Relaxed structures from a DFT study of gaseous WF5(NiPr2); name: (diisopropylamido)pentafluorotungsten

They can include metastable forms and fragments. An ion may have rearranged or come apart. Learned potentials proposed many of the starting structures.

The neutral form of WF5(NiPr2) (6 C, 5 F, 14 H, 1 N and 1 W atoms, singlet), relaxed in ωB97X-D3(BJ):
27
pbc="F F F"
W -1.087 1.878 0.6
F -2.157 3.355 1.07
F -2.632 0.857 0.681
F -0.868 1.583 2.423
F -1.348 2.406 -1.169
F 0.426 2.952 0.637
C 0.944 -0.225 -2.156
C 1.053 0.578 -0.861
C 2.369 0.362 -0.115
N -0.1 0.334 0.06
C -0.313 -1.095 0.417
C -0.491 -1.289 1.921
C -1.464 -1.713 -0.381
H 1.033 -1.309 -1.991
H 1.762 0.076 -2.828
H -0.008 -0.018 -2.667
H 1.008 1.636 -1.147
H 2.41 0.995 0.784
H 3.212 0.636 -0.768
H 2.505 -0.688 0.186
H 0.613 -1.613 0.13
H -1.444 -0.874 2.277
H 0.324 -0.813 2.484
H -0.487 -2.367 2.144
H -1.336 -1.564 -1.461
H -2.43 -1.286 -0.084
H -1.494 -2.797 -0.186

The cation of WF5(NiPr2) (6 C, 5 F, 14 H, 1 N and 1 W atoms, charge +1, doublet), relaxed in ωB97X-D3(BJ):
27
pbc="F F F"
W -0.296 -2.068 1.256
F 0.674 -2.848 -0.07
F -1.799 -2.257 0.249
F 1.271 -1.718 2.118
F -0.603 -3.583 2.197
F -1.185 -0.996 2.435
C 2.202 0.846 0.349
C 0.781 0.84 0.952
C 0.122 2.221 0.935
N 0.017 -0.196 0.24
C -0.449 0.143 -1.109
C -0.151 -0.953 -2.134
C -1.949 0.505 -1.058
H 2.663 -0.151 0.38
H 2.821 1.528 0.95
H 2.197 1.209 -0.689
H 0.86 0.519 1.998
H 0.746 2.889 1.546
H 0.057 2.659 -0.071
H -0.879 2.193 1.388
H 0.102 1.048 -1.4
H 0.912 -1.231 -2.132
H -0.762 -1.854 -1.984
H -0.394 -0.551 -3.128
H -2.161 1.281 -0.312
H -2.576 -0.372 -0.857
H -2.222 0.9 -2.048

The anion of WF5(NiPr2) (6 C, 5 F, 14 H, 1 N and 1 W atoms, charge -1, doublet), relaxed in ωB97X-D3(BJ):
27
pbc="F F F"
W -1.124 1.877 0.646
F -2.197 3.441 1.139
F -2.729 0.827 0.782
F -0.761 1.639 2.494
F -1.552 2.301 -1.161
F 0.44 3 0.594
C 0.977 -0.218 -2.166
C 1.065 0.559 -0.847
C 2.401 0.336 -0.129
N -0.073 0.322 0.055
C -0.298 -1.091 0.397
C -0.507 -1.291 1.9
C -1.457 -1.705 -0.401
H 1.058 -1.308 -2.018
H 1.799 0.087 -2.836
H 0.024 -0.002 -2.671
H 1.024 1.624 -1.112
H 2.445 0.971 0.768
H 3.248 0.6 -0.787
H 2.532 -0.715 0.179
H 0.618 -1.649 0.131
H -1.44 -0.816 2.236
H 0.318 -0.842 2.472
H -0.561 -2.369 2.134
H -1.291 -1.61 -1.484
H -2.396 -1.191 -0.154
H -1.563 -2.778 -0.161

The neutral form of WF4(NiPr2) (6 C, 4 F, 14 H, 1 N and 1 W atoms, doublet), relaxed in ωB97X-D3(BJ):
26
pbc="F F F"
W -0.183 0.096 2.323
F 1.516 0.937 2.523
F 0.562 -1.465 2.997
F -0.958 1.715 2.799
F -1.888 -0.746 2.491
C -1.805 0.738 -1.301
C -1.416 -0.364 -0.315
C -1.27 -1.737 -0.968
N -0.184 -0.003 0.447
C 1.024 0.224 -0.402
C 2.164 -0.715 -0.012
C 1.434 1.695 -0.429
H -2.775 0.49 -1.757
H -1.076 0.853 -2.118
H -1.907 1.705 -0.786
H -2.219 -0.437 0.427
H -2.22 -2.024 -1.445
H -1.023 -2.499 -0.213
H -0.491 -1.751 -1.747
H 0.715 -0.052 -1.42
H 2.984 -0.628 -0.742
H 2.569 -0.471 0.98
H 1.82 -1.761 -0.003
H 0.587 2.332 -0.725
H 2.245 1.841 -1.159
H 1.794 2.026 0.555

The cation of WF4(NiPr2) (6 C, 4 F, 14 H, 1 N and 1 W atoms, charge +1, singlet), relaxed in ωB97X-D3(BJ):
26
pbc="F F F"
W -0.269 0.023 2.196
F 0.811 1.41 2.692
F 1.071 -1.03 2.853
F -1.695 1.127 2.512
F -1.406 -1.361 2.585
C -1.78 0.883 -1.211
C -1.442 -0.278 -0.287
C -1.411 -1.654 -0.94
N -0.1 -0.022 0.395
C 1.135 0.153 -0.463
C 2.238 -0.795 -0.012
C 1.553 1.618 -0.477
H -2.786 0.715 -1.623
H -1.08 0.953 -2.057
H -1.792 1.84 -0.669
H -2.197 -0.298 0.518
H -2.406 -1.866 -1.357
H -1.174 -2.44 -0.209
H -0.686 -1.699 -1.766
H 0.792 -0.145 -1.463
H 3.049 -0.764 -0.754
H 2.669 -0.498 0.956
H 1.88 -1.833 0.057
H 0.73 2.276 -0.789
H 2.378 1.739 -1.195
H 1.919 1.946 0.508

The anion of WF4(NiPr2) (6 C, 4 F, 14 H, 1 N and 1 W atoms, charge -1, triplet), relaxed in ωB97X-D3(BJ):
26
pbc="F F F"
W -0.583 -0.883 2.099
F -2.412 -1.559 1.586
F -1.431 0.355 3.3
F -0.039 -2.703 2.395
F 1.166 -0.334 2.935
C -1.741 1.005 -1.274
C -1.222 -0.348 -0.772
C -0.696 -1.223 -1.915
N -0.237 -0.2 0.314
C 1.007 0.497 -0.075
C 2.227 -0.421 0.048
C 1.186 1.802 0.706
H -2.545 0.858 -2.016
H -0.95 1.606 -1.756
H -2.149 1.586 -0.433
H -2.073 -0.875 -0.322
H -1.487 -1.396 -2.665
H -0.375 -2.2 -1.522
H 0.161 -0.764 -2.436
H 0.911 0.767 -1.14
H 3.138 0.09 -0.309
H 2.373 -0.713 1.098
H 2.081 -1.333 -0.553
H 0.309 2.453 0.567
H 2.084 2.345 0.36
H 1.296 1.586 1.779
